Compound; Space group; Case; observed; Functional; Remark; Result
(11-20) SnGeSeTe surface; #160; slab thickness = 6.4 Å; -; HSE06@PBE; -; calculated E_g (direct) 1.302 eV
GaTe; -; sheet; -; HSE03; -; "calculated largest E_g near the Fermi energy 1.964 eV; calculated energy gap between occupied and unoccupied states 1.964 eV"
GeSi3C3Sn; P3m1; -; -; PET-OMat-S (machine-learned potential); -; heat of formation 0.4 eV/atom
Au3Mg2; #164; v_Mg× defect, magnesium-rich, 30 atoms/cell; -; r2SCAN; -; formation energy 1.9 eV
WMoSeTe3; #156; Mo_Te× defect (site 2 of 3), pure-element reservoirs, 24-atom supercell; -; PBE; doubtful: it includes the strain energy of another functional's geometry; formation energy 3.4 eV
SrPb2Ti3O9; #99; -; -; PBE; -; "Voigt–Reuss–Hill shear modulus 34.20 GPa; polycrystalline Young's modulus (Hill) 86.11 GPa; elastic modulus C11 208.5 GPa; elastic modulus C12 89.95 GPa"
NbMoS4; #8; free-standing 2D crystal, 2-layer stack; -; r2SCAN+rVV10; -; work function φ 6.2 eV
Ga3PAs2; #156; Bi_As defect (site 1 of 2), +0.5% (0001) biaxial strain ({111} of the parent cubic lattice), 5.56% Bi-doped; -; PBE; -; "lattice parameter a 4.025 Å; lattice parameter c 9.845 Å; average of the 4 shortest interatomic distances from the doping site 2.658 Å; relative change in mean atomic volume 0.564 %"
rhodochrosite (manganous carbonate); #167; Fe_Mn defect, site fraction 1/8; -; PBE; -; "net spin magnetic moment per cell 1 μ_B; maximum atom-resolved spin moment 4.495 μ_B"
kesterite Cu2ZnSnSe4; I-4; under +2.4% of biaxial strain in the (001) plane; Cu2ZnSnSe4 (tetragonal, I-4): a = 5.688, c = 11.347 Å (single crystal, grown by Bridgman method); PBEsol; -; "lattice parameter a 5.802 Å; lattice parameter c 10.97 Å"
(11-20) Na2TaNbO6 surface; #148; slab thickness = 11.1 Å; -; PBE; -; E_surf 0.8 J/m^2
ordered In0.5Ga0.5N; #160; v_Ga× defect, pure-element reservoirs, 28-atom supercell; -; PBEsol; -; formation energy 7.1 eV
SnGeS2Se2; -; Ga_Ge defect in a sheet, 16.7% Ga doping; -; vdW-DF-cx; doubtful; work function φ 6.3 eV
Cu3In2AlO6; -; (100)-oriented film, ca. 14 Å thick, in the ordered crystal's own setting; -; PBEsol; -; calculated E_g 0.2 eV
(100) D022 niobium trialuminide surface; -; slab thickness = 5.8 Å; -; PBEsol; -; work function φ 4.5 eV
La2Rh2Cd; #127; -; -; r2SCAN; -; density of states within about 0.2 eV of the Fermi energy 0.661 states/eV per atom
HfSn2Se6; -; free-standing 2D crystal; -; LDA; doubtful: it includes the strain energy of another functional's geometry; heat of formation -0.6 eV/atom
InGa2Al2P5; #8; -; -; r2SCAN; doubtful: it includes the strain energy of another functional's geometry; heat of formation -0.6 eV/atom
WMoS2Se2; #187; -; -; SCAN; doubtful: it includes the strain energy of another functional's geometry; heat of formation -0.7 eV/atom
Lu2Al2GeSi; #44; -; -; PBEsol; -; density of states within about 0.2 eV of the Fermi energy 0.193 states/eV per atom
(0001) ZnAg3 surface; #194; slab thickness = 11.6 Å; -; PBEsol+D3(BJ); -; work function φ 4.7 eV
(010) ordered PtGe0.5Si0.5 surface; #11; slab thickness = 7.3 Å; -; r2SCAN+rVV10; -; density of states within about 0.2 eV of the Fermi energy 0.352 states/eV per atom
NiAs-type scandium monotelluride; #194; Y_Sc defect, +1% biaxial strain in the (0001) plane, 1/18 doping; -; LDA; -; density of states within about 0.4 eV of the Fermi energy 0.768 states/eV per atom
Pb2HfTiO6; #25; -; -; PBE; -; "lattice parameter a 4.060 Å; unit-cell edge length b 8.015 Å; lattice parameter c 4.302 Å"